Ba5(AsO4)2(SO4)S in Pm by r²SCAN → me* (DOS) 0.51 m_0, NC (300 K) 9.1e+18 per cm³, energy separation to the next conduction band 0.67 eV, hole mass 1.6 m_0, hole density-of-states effective mass 5.5 m_0, effective DOS Nv (T = 300 K) 3.2e+20 per cm³
C5H8LiNO4 in P212121, No. 19 by r²SCAN+rVV10 shifted to the HSE06 gap → long-wavelength refractive index 1.60, high-frequency dielectric constant 2.55, n(589 nm) 1.61, Δn(λ → ∞) 0.062, 589 nm birefringence 0.067, Abbe number (νd) 57
TlScIn2Cl6 in R-3, No. 148 by r²SCAN+SOC → valence-band spin splitting Δv 0.00 meV, valence-band spin-splitting coefficient α 0.00 eV Å, CB spin splitting 0.00 meV, CB spin-splitting coefficient α 0.00 eV Å
ordered Cr2Se1.5S1.5 in R3, No. 146 by r²SCAN shifted to the HSE06 gap → ordinary-ray index of refraction at a wavelength of 589 nm 3.71, refractive index nc at 589 nm 3.39
Cs2BaThS4 in P2/m, No. 10 by r²SCAN+rVV10 → modulus of rigidity 20.0 GPa, Young's modulus (Y) 50.9 GPa, Poisson coefficient 0.27, ρ 4.69 g/cm3, modulus of hydrostatic compression 37.4 GPa, universal elastic anisotropy index 0.55
BiPtGaO6 in P-31c by r²SCAN → reflectance trough wavelength 590 nm, R at the reflectance dip 17 %
CuAsO4 in C2/m, No. 12 by r²SCAN+rVV10 → hole effective mass at 18 degrees from the crystallographic c direction 2.4 m_0, hole effective mass along b 2.7 m_0, hole effective mass at 18° from the normal to the bc plane 12 m_0
Na3Ac2PuTe6 in C2/m, No. 12 by r²SCAN+rVV10 → saturation magnetization 0.14 T
PtIn3 in Pnma, No. 62 by r²SCAN → Bader volume averaged over Pt sites 23.8 Å³, Bader volume averaged over In sites 20.8 Å³
V2MnGa in Immm, No. 71 by r²SCAN → interband imaginary permittivity ε″ at 3 eV 22, interband imaginary permittivity ε″ at 5 eV 9.4
RaCu2O2 in I41/amd by r²SCAN → minimum copper–oxygen bond distance d_min 1.82 Å, minimum radium–oxygen bond distance d_min 2.73 Å
Co13Ga3 in Amm2, No. 38 by r²SCAN → saturation magnetization 1.38 T, spin polarization P at the Fermi energy -35 %
C15H16N2O3S in P-1 by r²SCAN+rVV10 → minimum hydrogen–nitrogen bond distance d_min 1.02 Å, minimum carbon–hydrogen bond distance d_min 1.08 Å, minimum carbon–oxygen bond distance d_min 1.23 Å, nearest-neighbour spacing d(C–C) 1.38 Å, minimum oxygen–sulfur bond distance d_min 1.44 Å
CaThP2 in R-3m, No. 166 by r²SCAN+rVV10 shifted to the HSE06 gap → long-wavelength refractive index 3.34, high-frequency dielectric constant 11.2, n(589 nm) 3.46, Δn(λ → ∞) 0.203, 589 nm birefringence 0.365, photon energy at which the direct absorption coefficient reaches 1 μm⁻¹ 1.29 eV
K4TlCe3Se8 in R-3m, No. 166 by r²SCAN+rVV10 → spin polarisation of the current -42 %
RbNa2MoO4 in I-42m, No. 121 by r²SCAN+U → electric field gradient (EFG) Vzz at rubidium nuclei -2.19 ×10²¹ V/m², η of the EFG at Rb 0.00, magnitude of the Rb quadrupole coupling constant 7.07 MHz, maximum rubidium nuclear quadrupole resonance (NQR) frequency 3.54 MHz, electric field gradient (EFG) Vzz at sodium nuclei 2.19 ×10²¹ V/m², η of the EFG at Na 0.00
Li3SmY2Se6 in C2/m, No. 12 by r²SCAN → me* (DOS) 1.2 m_0, NC (300 K) 3.2e+19 per cm³, energy separation to the next conduction band 0.53 eV, hole mass 0.77 m_0, hole density-of-states effective mass 2.0 m_0, effective DOS Nv (T = 300 K) 7e+19 per cm³
Ca2YVO6 in P21/c, No. 14 by r²SCAN → E_form -3.19 eV/atom
CaAg3In2 in Cmcm, No. 63 by r²SCAN → 4d orbital population per Ag atom (occupied states) 9.8, EF-referenced center of mass of the occupied Ag 4d partial DOS -5.11 eV, 5s orbital population per In atom (occupied states) 1.3, EF-referenced center of mass of the occupied In 5s partial DOS -5.74 eV, 5p orbital population per In atom (occupied states) 2.6, EF-referenced center of mass of the occupied In 5p partial DOS -2.80 eV
LiEu2 in I4/mmm, No. 139 by r²SCAN → electric field gradient (EFG) Vzz at lithium nuclei 0.02 ×10²¹ V/m², electric field gradient (EFG) Vzz at europium nuclei 2.30 ×10²¹ V/m², η of the EFG at Eu 0.00, magnitude of the Eu quadrupole coupling constant 50.3 MHz, maximum europium nuclear quadrupole resonance (NQR) frequency 15.1 MHz
Y2AgHg in Fm-3m, No. 225 by r²SCAN → ⟨q_Bader⟩(Y) 1.64 e, ⟨q_Bader⟩(Ag) -1.44 e, ⟨q_Bader⟩(Hg) -1.84 e
C10H18CoN2O8 in P21/c, No. 14 by r²SCAN+rVV10 → electric field gradient (EFG) Vzz at nitrogen nuclei -7.24 ×10²¹ V/m², η of the EFG at N 0.09, magnitude of the N quadrupole coupling constant 3.58 MHz, maximum nitrogen nuclear quadrupole resonance (NQR) frequency 2.77 MHz, electric field gradient (EFG) Vzz at cobalt nuclei 11.1 ×10²¹ V/m², η of the EFG at Co 0.63
Na4Ce3NpS8 in R-3m, No. 166 by r²SCAN → Bader volume averaged over Na sites 9.7 Å³, Bader volume averaged over Ce sites 20.3 Å³, Bader volume averaged over Np sites 21.2 Å³, Bader volume averaged over S sites 34.3 Å³
Sc5NS4 in I4/mmm, No. 139 by r²SCAN → E_form -2.04 eV/atom
Cs2CeAu2Se4 in C2/m, No. 12 by r²SCAN+rVV10 → calculated band-gap energy 0.27 eV
ScAgSb2 in P4/nmm by r²SCAN → minimum silver–antimony bond distance d_min 2.89 Å, nearest-neighbour spacing d(Sb–Sb) 2.96 Å, minimum scandium–antimony bond distance d_min 3.08 Å
C19H16N2O in P-1, No. 2 by r²SCAN+rVV10 shifted to the HSE06 gap → index of refraction at 589 nm for light polarized 41° from the c-axis 1.68, 589 nm refractive index along an indicatrix axis inclined at 45° to a 1.87, index of refraction at 589 nm for light polarized 51° from the c-axis 2.09
La2Pd4AsP3 in P-4m2, No. 115 by r²SCAN → E_form -1.04 eV/atom
InAsSe3 in Cmc21, No. 36 by r²SCAN+rVV10 → 4p orbital population per Se atom (occupied states) 4.4, normalized first moment of the occupied Se 4p projected density of states about the VBM -2.61 eV
VPt4Zn3 in P4/mmm by r²SCAN → Bader volume averaged over V sites 9.7 Å³, Bader volume averaged over Pt sites 18.4 Å³, Bader volume averaged over Zn sites 10.2 Å³
RbKIn2Br4 in P2/m, No. 10 by r²SCAN+rVV10 → E_form -1.31 eV/atom
Au3Zn in I41/acd by r²SCAN → DOS(EF) (with SOC) 0.21 per eV per atom